Simulation summary

DD-RSH-CAM run on CaAl4O7 (C2/c), Al on Ca's site (remark: further charges may be stable) finished: (+/-) charge transition level above the VBM = 6.63 eV, (+/-) charge transition level below the CBM = 1.65 eV
DFT (r2SCAN) run on ordered Sr0.5Ca0.5N (C2/m), (31-1) facet, Ca termination above Sr2N4 finished: Ca surface-atom displacement along the outward normal, referenced to the slab center = -0.01 angstrom
r²SCAN+rVV10 run on C10H15CaNO9P2 (P-1), (010) facet, 2 H (out of 3 H) termination above O, H, H (out of 3 H), H2O2, H, C2H and C4HO4 finished: surface energy σ = 0.29 J/m2
r²SCAN+rVV10 with HSE06 band edges run on Ga2Te3 (Cc), substitutional tin impurity at the gallium site (SnGa), at (0.03, 0.25, 0.5), Wyckoff 4a finished: (+/0) charge transition level above the VBM = 0.76 eV, (+/0) charge transition level below the CBM = 0.59 eV, (0/-) charge transition level above the VBM = 0.82 eV, (0/-) charge transition level below the CBM = 0.53 eV